First-principles data

formula; symmetry; theory; result
Li2CoGa8; P4/mmm; G0W0 from r2SCAN; "inelastic lifetime τ of 2 eV electrons in the G0W0 approximation 10.9 fs; electron inelastic mean free path λ at 2 eV in the G0W0 approximation 9.9 nm; electron inelastic mean free path λ at 5 eV in the G0W0 approximation 2.6 nm; inelastic lifetime τ of 2 eV holes in the G0W0 approximation 4.8 fs; hot-hole inelastic mean free path λh at 2 eV from one-shot GW 2.2 nm"
Ti2HfC; #65; r2SCAN meta-GGA; "majority-minus-minority spin polarisation of the current 0.00 %; minimum directional plasma frequency 3.08 eV; free-carrier plasma frequency along the direction where it is highest 4.19 eV; resistivity × mean free path (ρλ) 12.8 10⁻¹⁶ Ω m²; ρλ figure of merit along the optimum axis 11.1 10⁻¹⁶ Ω m²; resistivity–mean free path product along the least favorable axis 16.1 10⁻¹⁶ Ω m²"
Fe2TiO5; Cmcm; HSE06 hybrid DFT; "highest Γ-point phonon frequency without LO–TO splitting (HSE06) 801 cm^-1; HSE06 IIR of the most intense line 3078 km/mol per formula unit; volume-normalised total infrared band strength at the HSE06 level 120.12 km/mol per Å³; fraction of the total IR intensity in the strongest line (HSE06) 28 %; wavenumber of the most intense infrared band calculated with HSE06 460 cm^-1"
beta1-Mg3Nd; -; r2SCAN meta-GGA; ρ(300 K) 19.3 μΩ-cm
stillwellite-type LaGeBO5; #144; HSE06 hybrid DFT; lattice thermal conductivity (LTC) along the highest-LTC direction, HSE06-BTE, 300 K 4.90 W/(m K)
Sc2SbTe; P63/mmc; r2SCAN+rVV10, Reuss's bound at 300 K; r2SCAN Reuss-averaged bulk modulus at 300 K 68.0 GPa
MgZnTe2; P-4m2; HSE06 hybrid DFT; magnetization M 0.00 μB/atom
ordered Sn0.5Si0.5O2; #82; r2SCAN meta-GGA; "density 3.28 g cm⁻³; decomposition energy ΔEd (compound minus competing phases) 238 meV/atom; atomization energy per atom 5.42 eV per atom"